DFT results

the Si–H oxidation reaction of SiH₃-H with the ClO⁻ ion in aqueous solution (alternative to the lowest reaction path found, via single-step oxidation, 3 extra explicit waters, c(etchant) = 1 mol/L) was studied in LC-ωPBE-D3(BJ)/SMD//B3LYP-D4 (remark: this method missed its lab check; only the oxidant's O transfer was searched, and its Cl transfer may be much faster), where its Gibbs energy barrier at 25 °C (largest rise from the reactants or any minimum reached first) equals 124.8 kJ/mol. An O atom (bonded to 1 Ga and 3 Zn; 3.87 Å from the defect) at an O vacancy holding one H (charge +1; as H on metal; the missing O was bonded to 1 Ga and 3 Zn; nearest metals Zn at 1.7 Å, Zn at 2.0 Å, Ga at 2.1 Å, Zn at 2.9 Å and Ga at 3.4 Å) in amorphous GaZnO_x (Ga/Zn = 1/1) was studied in DFT (r2SCAN) (remark: not checked against measurements; a learned potential made the glass; without the cell's charged background, about 0.2 eV higher per unit of positive charge; with the core hole its sign may differ), where its initial-state O 1s binding-energy shift (relative to its element's mean in the defect-free film) equals 0.19 eV and its initial-state O 1s binding-energy shift (relative to the same atom without the defect) equals -0.16 eV. The reaction Si-O + HBr → Si-Br + H-O of one molecule with one Si-O bond in normal-density amorphous SiO₂ generated by bond switching (one bond selected for low E_TS, r = 1.62 Å, CN(attacked Si) = 4 O, CN(leaving O) = 2 Si, θ(Si–O–Si) = 122°) was studied in r2SCAN+rVV10 (remark: the glass is a bond-switching model; the attacked bond doesn't fully break), where its zero-point correction to the reaction energy (from the free gas and the empty glass) equals 0.15 eV. Within hybrid DFT (HSE06), F on O's site next to a vacancy of O in hexagonal La2O3 (space group P-3m1) (charge -2, spin 3/2, on the O site with 6 La at a mean 2.73 Å and the O site with 4 La at a mean 2.39 Å, about Cs symmetry, nucleus: F with 6 La at 2.64 to 2.96 Å and 1 O at 2.97 Å, part of the defect, 2.91 Å from the atom with the most spin) (remark: the ground state is unsure; in a test radical the isotropic part was over 25% off the all-electron value) is found to have a principal ¹⁹F hyperfine value (smallest in size) of 22.0 MHz, a principal ¹⁹F hyperfine value (middle in size) of 25.0 MHz, a principal ¹⁹F hyperfine value (largest in size) of 34.0 MHz and a core-polarization part of the isotropic ¹⁹F hyperfine coupling of -2.14 MHz. Ir on Zr's site in monoclinic ZrO2 (space group P21/c) (charge -2, spin 1/2, about C1 symmetry, nucleus: Zr with 7 O at 2.05 to 2.22 Å, 3.58 Å from the atom with the most spin) was studied in DD-PBE0 on HSE06 geometries (remark: this charge is never the stable one), where its net spin on the atom (in its Voronoi cell) equals 0.002 electrons. diffusion of Ru along the fcc Ir Σ5 (310)[001] symmetric tilt GB was studied in RPBE (remark: the same calculation in r2SCAN missed its lab check), where its activation energy including any defect formation (along [001]) equals 2.18 eV and its activation energy including any defect formation (along [1-30]) equals 2.14 eV. Within HISS, O at an interstitial site in amorphous InGaZnO₄ formed by cooling at 270 K/ps (remark: a learned potential made the glass; not checked against measurements; it may sooner change its charge at some sites; a lower hop is often missed) is found to have a standard deviation over sites of the lowest single-hop barrier (charge -2, the spare oxide ion moves on) of 0.37 eV. Within RPBE, Si diffusion along the Σ5 (210)[001] symmetric tilt grain boundary in bcc W (remark: the same calculation in r2SCAN missed its lab check; may depend on the cell's width) is found to have an energy of the pair of substitutional Si and a vacancy on W sites above the most stable state of Si there of 1.39 eV. Within rev-vdW-DF2, the band of the bend of CH bonded to two C (the 7th highest in wavenumber of 9 such; one mode per cell) at the reacting site after the step Si-H* + SiPh(OMe)3 → Si-SiPh(OMe)2* + MeOH on H–Si(100)(2×1) with one Si–H bond per dimer atom (cell covering 1.2 square nanometres) (remark: not checked against measurements; the product may have lower forms) is found to have an infrared intensity (per cell, field normal to the surface) of 0.0 km/mol. Within HSE06 on r2SCAN+rVV10 geometries, gallium- and lutetium-codoped wurtzite AlN, with 8.33% and 8.33% of cation sites occupied, respectively (zero pressure, single Al₄₀Ga₄Lu₄N₄₈ SQS realization, lowest switching path found with all atoms free to move independently, 48 f.u.) is found to have a computed band gap (at the transition state) of 4.46 eV. Cr_In in InP (charge q = 0, 2S = 3) was studied in HSE06 (partly with r2SCAN force constants) + T-matrix and Boltzmann transport (remark: the same calculation in r2SCAN missed its lab check; leaves out scattering by the defect's spin or reorientation; rough, as its electronic state depends on the k-points; rough, as an atom is too loosely held to be harmonic), where its threshold defect concentration (lowering the lattice thermal conductivity at 300 K by 10%) equals 5.9e+17 cm⁻³ and its threshold defect concentration (lowering the lattice thermal conductivity at 300 K by 50%) equals 1e+19 cm⁻³. Interstitial Ru in 4H-SiC (space group P63mc) (net spin 0 μB at charge 0 and 1 μB at charge -1) was studied in hybrid DFT (HSE06) (remark: one charge is never the lowest (negative U); such values missed their lab check), where its relaxation energy (charge 0, from the geometry of charge -1) equals 0.56 eV, its Huang Rhys factor (charge 0, from the geometry of charge -1) equals 18, its effective phonon energy (charge 0, along the 0/-1 configuration coordinate) equals 28 meV, its relaxation energy (charge -1, from the geometry of charge 0) equals 0.78 eV, its Huang Rhys factor (charge -1, from the geometry of charge 0) equals 20 and its effective phonon energy (charge -1, along the 0/-1 configuration coordinate) equals 35 meV. Within RPBE + transition-state theory with a kT/h prefactor, a regular Si-Si bond near the SiO₂/strained-Si₀.₇₅Ge₀.₂₅(001) interface (lattice-matched in plane to Si) (1.6 Å into the Si0.75Ge0.25 from interface 1, total charge 0, reaction: Si-Si + H2S → Si-SH + H-Si) (remark: one path at one site in one model; an end point may not be fully relaxed; more than one step, with one saddle converged; the reactants have a lower arrangement; not checked against measurements) is found to have a log10 of the zero-point-corrected forward rate per second (at 125 °C) of -12.0 and a log10 of the zero-point-corrected forward rate per second (at 400 °C) of -1.6. Al on Hf's site next to Nb on Hf's site in monoclinic HfO2 (space group P21/c) (charge -1, spin 1/2, about C1 symmetry, nucleus: Nb with 7 O at 2.02 to 2.25 Å, part of the defect and with the most spin) was studied in r2SCAN on HSE06 geometries (remark: transition-metal guests' couplings missed their lab check; much of the isotropic part may be the PAW potential's error; the PAW potential put a test molecule's isotropic part far off; the orbital term is left out, and may be large; in a test radical the isotropic part was over 25% off the all-electron value), where its isotropic ⁹³Nb hyperfine coupling a equals -270 MHz. The (V_N + Hf_Si) complex in β-Si₃N₄ (at the N site with 3 Si neighbors (average distance 1.73 Å), spin moment 1 μB in the 0 charge state and 0 μB in the -1 charge state) was studied in hybrid DFT (HSE06) (remark: such values missed their lab check), where its relaxation energy (charge 0, from the geometry of charge -1) equals 0.75 eV, its Huang Rhys factor (charge 0, from the geometry of charge -1) equals 15, its effective phonon energy (charge 0, along the 0/-1 configuration coordinate) equals 41 meV, its relaxation energy (charge -1, from the geometry of charge 0) equals 0.76 eV, its Huang Rhys factor (charge -1, from the geometry of charge 0) equals 15 and its effective phonon energy (charge -1, along the 0/-1 configuration coordinate) equals 43 meV. Within ωB97M-V/SMD//B3LYP-D4, the first transition state in the aqueous cleavage of the Hf-O bond of Hf(OH)3-OZr(OH)3 (a cluster model of doped or mixed HfO2) by H2O2 (keeping its O-O bond) (3 further explicit waters, etchant at 1 mol/L, a path on which the metal first binds the new group; at this point: Hf-O forms) is found to have a Hf-O Wiberg bond order (bond to the leaving group) of 0.52 and a Hf-O Wiberg bond order (forming bond) of 0.09.